[DFT-r2SCAN] HfTaPdSb3 in I212121 (remark: doubtful): formation energy referenced to the P-4m2 phases of Ta2PdSb3 and Hf2PdSb3 = 9.722 meV atom⁻¹